Computed values

crystal & case & theory & remark & result \\
\hline
an isolated pair of neutral Lu atoms & lowest electronic state found, head-on collision, by centre-of-mass energy & scalar-relativistic MP2 & not checked against measurements; far from CCSD(T), as second order isn't enough & classical turning point at 3 eV 1.954 Å; classical turning point at 10 eV 1.700 Å; classical turning point at 30 eV 1.448 Å \\
an isolated pair of neutral Lu and Hg atoms & lowest electronic state found, head-on collision, by centre-of-mass energy & scalar-relativistic ωB97M-V & not checked against measurements & classical turning point at 1 eV 2.363 Å; classical turning point at 3 eV 2.142 Å; classical turning point at 10 eV 1.844 Å; classical turning point at 30 eV 1.555 Å; classical turning point at 100 eV 1.253 Å; classical turning point at 300 eV 1.006 Å \\
isolated neutral Ru–Pb diatomic system & head-on impact, CM-frame energies, lowest electronic state obtained & scalar-relativistic CCSD(T) & not checked against measurements; lacks spin-orbit coupling, which matters here; a point of its curve is missing; less sure, as one determinant describes the pair poorly & classical turning point at 30 eV 1.534 Å \\